Calculated properties

[DFT (r2SCAN)] Co2Pt in I41/amd: platinum electric field gradient (Vzz) = 4.85 ×10²¹ V/m², Pt quadrupolar asymmetry parameter ηQ = 0.89
[r2SCAN with HSE06 band edges] cubic Y2O3, carbon on the yttrium site (CY), Wyckoff position 24d at (0.28, 0, 0.25): 0–0 transition energy for hole capture starting from charge state -2 = 5.09 eV, E_rel (h⁺ capture at q = -2) = 1.33 eV, mean phonon energy Eph for capture of a hole by the -2 charge state = 87 meV, Huang–Rhys factor (lower bound) for hole capture in the -2 charge state = 15.2, ΔEb (classical, nonradiative hole capture, q = -2) = 2.67 eV, luminescence peak if a centre of charge -2 captures a hole radiatively = 3.76 eV